First-principles data

The initial uptake of MoF6 with no inhibitor on bare Ru(101̄0) versus amorphous Si₃N₄ with surface densities of 4.3 nm⁻² NH₂ and 4.3 nm⁻² NH (p_precursor = 10 Pa) was studied in transition-state theory on r2SCAN+rVV10 (no better than guessing on published processes) (remark: this method missed its lab check on sticking probabilities; first steps on ideal surfaces, not a film's selectivity; one patch of a glass that a learned potential made; the slab has a lower form; this approach missed its lab check on selectivity; uptake on Ru(10-10) may be too high), where its log10 of the uptake rate on Ru(10-10) over that on Si3N4 (250 °C) equals 0.2, its log10 of the uptake rate on Ru(10-10) over that on Si3N4 (400 °C) equals 1.0 and its log10 of the uptake rate on Ru(10-10) over that on Si3N4 (550 °C) equals 1.7.
Within optB88-vdW//r2SCAN+rVV10, the reaction Ru(tmm)(CO)3 → Ru(tmm)(CO)2* + CO* (Ru(tmm)(CO)3 = tricarbonyl(trimethylenemethane)ruthenium) on bare Cu(100) (1.01 nm² cell) (remark: r2SCAN+rVV10 missed its lab check on barriers; a higher saddle may lie on the way) is found to have a transition-state energy (relative to the separated reactants) of -0.47 eV.
Within transition-state theory on rev-vdW-DF2//r2SCAN+rVV10, the reaction Ru(acac)3 → RuC15H21O6* (in which its C bonds to the surface's O; Ru(acac)3 = tris(acetylacetonato)ruthenium) on hydroxylated monoclinic ZrO₂(1̄11) facet bearing 4.5 bridging OH groups per square nanometer (10 Pa gas pressure, 1.33 nm² cell) (remark: this method missed its lab check on sticking probabilities; a lower, reacted state exists; crowded by its periodic images; the product can fall back, so it assumes a further step that takes 1 s) is found to have a log10 of the net rate per site in s⁻¹, ignoring competing reactions (150 °C) of -6.1, a log10 of the net rate per site in s⁻¹, ignoring competing reactions (250 °C) of -8.5, a log10 of the net rate per site in s⁻¹, ignoring competing reactions (350 °C) of -10.0 and a log10 of the net rate per site in s⁻¹, ignoring competing reactions (450 °C) of -11.2.
HfCl4 adsorbed on a full inhibitor layer of butylamine (bound by BuNH2 + OH* → C4H10N* + H2O; 4.2 per nm²) on amorphous HfO₂ surface bearing 6.7 OH groups per nm² (lateral cell area: 1.19 nm²) was studied in transition-state theory on rev-vdW-DF2//r2SCAN+rVV10 (remark: not checked against measurements; it binds more strongly between the inhibitors; one patch of a glass that a learned potential made; rates may be too high at low temperature; with estimated vibrations), where its log10 of the rate constant of molecular desorption in s⁻¹ (150 °C) equals 12.7.
MoO2Cl2 adsorbed on a full inhibitor layer of octylphosphonic acid (bound by OctPO3H2 + OH* → PC8H18O3* + H2O; 4.1 per nm²), less one molecule per cell, on amorphous SiO₂ surface bearing 4.1 OH groups per nm² (10 Pa gas pressure, 1.45 nm² cell) was studied in transition-state theory on r2SCAN+rVV10 (remark: not checked against measurements; one patch of a glass that a learned potential made; the reference layer relaxed to a lower form; the slab has a lower form; with estimated vibrations), where its log10 of the equilibrium fractional coverage by the intact molecule, ignoring reactions (400 °C) equals -10.2.
The reaction Ru(dmbd)(CO)2* + H2 → RuH(CO)2(dmbd·H)* on wurtzite CoO(0001) with 5.7 bridging OH per nm² (a model of cobalt's native oxide), carrying the product of Ru(dmbd)(CO)3 → Ru(dmbd)(CO)2* + CO (lateral cell area: 1.40 nm²) was studied in optB88-vdW//r2SCAN+rVV10 (remark: not checked against measurements; this method nearly closes the oxide's gap), where its activation barrier (from the adsorbed state) equals 1.53 eV, its transition-state energy (relative to the separated reactants) equals 1.43 eV and its reaction energy (from the separated reactants to the adsorbed products, with the surface annealed) equals -0.38 eV.
Within transition-state theory on optB88-vdW//r2SCAN+rVV10, the reaction HfCl4 → HfCl3* + Cl* at a full inhibitor layer of (dimethylamino)trimethylsilane (bound by SiMe3(NMe2) + H* → SiC3H9* + C2H7N; 2.8 per nm²), less one molecule per cell, on hydroxylated wz-ZnO(0001) slab with a bridging OH surface density of 5.6 nm⁻² (10 Pa gas pressure, 1.44 nm² cell) (remark: not checked against measurements; the polar slab has an unscreened field; the product can fall back, so it assumes a further step that takes 1 s; with estimated vibrations) is found to have a log10 of the net rate per site in s⁻¹, ignoring competing reactions (150 °C) of -4.5, a log10 of the net rate per site in s⁻¹, ignoring competing reactions (250 °C) of -3.5 and a log10 of the net rate per site in s⁻¹, ignoring competing reactions (350 °C) of -2.8.
The reaction O-H* + HfCl4 → O-HfCl3* + HCl on GaN(0001), with OH on three in four of the top Ga atoms and H2O on the rest (1.05 nm² cell, gas at 10 Pa) was studied in transition-state theory on HSE06-D3(BJ)//r2SCAN+rVV10 (remark: r2SCAN+rVV10 missed its lab check on sticking probabilities; a lower path may exist; includes a surface proton's move; other bonds change too; the polar slab has an unscreened field; the slab has a lower form), where its log10 of the net rate per site in s⁻¹, ignoring competing reactions (150 °C) equals 4.2, its log10 of the net rate per site in s⁻¹, ignoring competing reactions (250 °C) equals 4.1, its log10 of the net rate per site in s⁻¹, ignoring competing reactions (350 °C) equals 4.1 and its log10 of the net rate per site in s⁻¹, ignoring competing reactions (450 °C) equals 4.0.
The reaction MoCl5 → MoCl5* (between the inhibitors) at a full inhibitor layer of ethanol (bound by EtOH → C2H5O* + ½ H2; 5.4 per nm²) on bare Co(0001) surface (10 Pa gas pressure, 1.47 nm² cell) was studied in transition-state theory on rev-vdW-DF2//r2SCAN+rVV10 (remark: not checked against measurements; from a constrained structure, not a true saddle; the adsorbed precursor is ionized, so this holds only at about one per cell; the inhibitors move aside, over an unknown barrier; the product can fall back, so it assumes a further step that takes 1 s; the top may be a constrained point on the way into the layer; with estimated vibrations), where its log10 of the net rate per site in s⁻¹, ignoring competing reactions (250 °C) equals -4.2, its log10 of the net rate per site in s⁻¹, ignoring competing reactions (400 °C) equals -6.1 and its log10 of the net rate per site in s⁻¹, ignoring competing reactions (550 °C) equals -7.5.
Within r2SCAN+rVV10, tetrakis(dimethylamido)hafnium adsorbed on a full inhibitor layer of ethanol (bound by EtOH → C2H5O* + H*; 5.1 per nm²), less one molecule per cell, on bare C54-phase TiSi₂(001) (lateral cell area: 1.57 nm²) (remark: the slab has a lower form) is found to have a shortest distance from the molecule's H to an inhibitor's H of 2.00 Å, a height of the precursor's Hf above the undisturbed layer's top heavy atom of 2.4 Å and a net Bader charge of the adsorbed molecule of 0.00 e.
Within transition-state theory on optB88-vdW//r2SCAN+rVV10, the reaction Ru(acac)3 → C15H20O6Ru* + H* (by C-H scission; Ru(acac)3 = tris(acetylacetonato)ruthenium) at a full inhibitor layer of acetic acid (bound by AcOH → C2H3O2* + ½ H2; 7.6 per nm²), less one molecule per cell, on bare Ru(0001) surface (10 Pa gas pressure, 1.57 nm² cell) (remark: not checked against measurements; with estimated vibrations) is found to have a Arrhenius activation energy of the reaction from the adsorbed state (250 °C) of 1.29 eV, a log10 of the rate constant of the reaction from the adsorbed state in s⁻¹ (250 °C) of -3.4, a log10 of the reverse rate constant in s⁻¹ (250 °C) of 9.8 and a log10 of the reaction probability per collision (250 °C) of -10.8.
Within r2SCAN+rVV10, the reaction MoF6 → MoF5* + F* on bare Ir(111) surface (lateral cell area: 1.02 nm²) (remark: the saddle may be that of another motion) is found to have a Bader charge of the reacting Mo atom at the transition state of 2.50 e and a Bader charge of the reacting F atom at the transition state of -0.59 e.
The reaction MoO2Cl2 → MoOCl2* + O* at a full inhibitor layer of 1-octanethiol (bound by OctSH → C8H17S* + ½ H2; 5.9 per nm²), less one molecule per cell, on bare Mo(110) surface (10 Pa gas pressure, 1.54 nm² cell) was studied in transition-state theory on rev-vdW-DF2//r2SCAN+rVV10 (remark: not checked against measurements; from a constrained structure, not a true saddle; its electronic state is in doubt; the inhibitors move aside, over an unknown barrier; the reference layer relaxed to a lower form; the top may be a constrained point on the way into the layer; with estimated vibrations), where its log10 of the rate constant of the reaction from the adsorbed state in s⁻¹ (400 °C) equals 6.6.
Within HSE06-D3(BJ)//r2SCAN+rVV10, H2 adsorbed on a full inhibitor layer of butylphosphonic acid (bound by BuPO3H2 + OH* → PC4H10O3* + H2O; 1.4 per nm²) on amorphous WO3 with 4.1 OH per nm² (a model of tungsten's native oxide) (1.46 nm² cell) (remark: r2SCAN+rVV10 missed its lab check on layers' densities and losses; one patch of a glass that a learned potential made) is found to have a molecular adsorption energy (negative if bound) of -0.09 eV.
Within optB88-vdW//r2SCAN+rVV10, the reaction GaCl3 → GaCl2* + Cl* at a full inhibitor layer of aniline (bound by aniline + OH* → C6H6N* + H2O; 4.5 per nm²) on amorphous Al₂O₃ surface bearing 7.2 OH groups per nm² (lateral cell area: 1.11 nm²) (remark: not checked against measurements; one patch of a glass that a learned potential made; the slab has a lower form) is found to have a transition-state energy (relative to the separated reactants) of 0.44 eV, an activation barrier (from the adsorbed state) of 1.07 eV and a shift of the transition-state energy by the inhibitor (inhibited less uninhibited surface, each at its best site) of 2.08 eV.
Tris(acetylacetonato)iridium adsorbed on amorphous Si₃N₄ film surface with NH₂ and NH site densities of 4.3 and 4.3 nm⁻², respectively (lateral cell area: 2.33 nm²) was studied in r2SCAN+rVV10 (remark: one patch of a glass that a learned potential made; the slab has a lower form), where its change in the cell's dipole moment on adsorption (positive if its positive end points outward) equals -0.10 e Å, its zero-point correction to the adsorption energy equals 0.04 eV and its harmonic entropy of adsorption (250 °C, 1 bar) equals -219 J/(mol K).
Within rev-vdW-DF2//r2SCAN+rVV10, the reaction Hf(OiPr)4 → Hf(OiPr)3* + OiPr* (Hf(OiPr)4 = tetraisopropoxohafnium) on bare Pt(111) surface (lateral cell area: 1.67 nm²) (remark: r2SCAN+rVV10 missed its lab check on barriers; its electronic state is in doubt; the saddle may be that of another motion) is found to have an activation barrier (from the adsorbed state) of 0.74 eV and a transition-state energy (relative to the separated reactants) of -1.54 eV.
Within r2SCAN+rVV10, the reaction Si-H* + MoOCl4 → Si-(MoOCl4·H)* on Si0.5Ge0.5(100)-(2×1), with one H on each dimer atom (1.22 nm² cell) (remark: not checked against measurements; one random arrangement of the alloy) is found to have a reaction energy (from the separated reactants to the adsorbed products) of -0.52 eV.
H2 adsorbed on Cu2O(100) with 5.6 bridging OH per nm² (a model of copper's native oxide), carrying the product of O-H* + RuCpEt(CO)2 → O-RuEt(CO)2* + CpH (10 Pa gas pressure, 1.43 nm² cell) was studied in transition-state theory on optB88-vdW//r2SCAN+rVV10 (remark: not checked against measurements; the precursor's own reaction is doubtful), where its log10 of the equilibrium fractional coverage by the intact molecule, ignoring reactions (250 °C) equals -7.6.
Within transition-state theory on HSE06-D3(BJ)//r2SCAN+rVV10, HfCl4 adsorbed on Ge(100)-(2×1), with one H on each dimer atom (1.28 nm² cell) (remark: not checked against measurements) is found to have a Arrhenius activation energy of molecular desorption (250 °C) of 0.69 eV, a log10 of the rate constant of molecular desorption in s⁻¹ (150 °C) of 8.1, a log10 of the rate constant of molecular desorption in s⁻¹ (250 °C) of 9.7, a log10 of the rate constant of molecular desorption in s⁻¹ (350 °C) of 10.7 and a log10 of the rate constant of molecular desorption in s⁻¹ (450 °C) of 11.4.
Within transition-state theory on rev-vdW-DF2//r2SCAN+rVV10, the reaction HfCl4 → HfCl3* + Cl* at a full inhibitor layer of (tert-butyl)(dimethylamino)dimethylsilane (bound by SiMe2(tBu)(NMe2) → SiC8H20N* + ½ H2; 2.0 per nm²) on bare W(110) surface (10 Pa gas pressure, 1.48 nm² cell) (remark: not checked against measurements; from a constrained structure, not a true saddle; the inhibitors move aside, over an unknown barrier; the top may be a constrained point on the way into the layer; with estimated vibrations) is found to have a log10 of the net rate per site in s⁻¹, ignoring competing reactions (150 °C) of -17.1, a log10 of the net rate per site in s⁻¹, ignoring competing reactions (250 °C) of -13.9 and a log10 of the net rate per site in s⁻¹, ignoring competing reactions (350 °C) of -11.7.
Within r2SCAN+rVV10, the reaction C2H3O2* + H2 → AcOH + H* at a full inhibitor layer of acetic acid (bound by AcOH + OH* → C2H3O2* + H2O; 4.1 per nm²) on amorphous MoO₃ with an OH density of 4.1 nm⁻², as a model of native Mo oxide (lateral cell area: 1.46 nm²) (remark: this method missed its lab check on layers' densities and losses; one patch of a glass that a learned potential made; the reference surface relaxed to a lower form) is found to have a reaction energy (from the separated reactants to the separated products) of 1.06 eV.
The reaction [C2H5S2]* + Ru(EtCp)2 → EtCp* + [C2H5S2]Ru(EtCp)* (Ru(EtCp)2 = bis(ethylcyclopentadienyl)ruthenium) at a full inhibitor layer of 1,2-ethanedithiol (bound by ethanedithiol → C2H5S2* + ½ H2; 3.4 per nm²), less one molecule per cell, on bare TiN(100) surface (lateral cell area: 1.78 nm²) was studied in r2SCAN+rVV10 (remark: not checked against measurements; other bonds change too; the reference layer relaxed to a lower form), where its reaction energy (from the separated reactants to the adsorbed products) equals 0.13 eV.
Within optB88-vdW//r2SCAN+rVV10, the reaction Mo(C6H6)* + H2 → Mo(H2)* + C6H6 (with further changes of bonds, with the co-reactant's H-H bond parted) on Si(100)-(2×1), with one H on each dimer atom, carrying the product of Mo(C6H6)2 → Mo(C6H6)* + C6H6 (lateral cell area: 1.18 nm²) (remark: not checked against measurements; other bonds change too; the precursor's own reaction is doubtful; the reference surface isn't in its lowest form; the reference surface relaxed to a lower form) is found to have a reaction energy (from the separated reactants to the separated products) of 1.60 eV.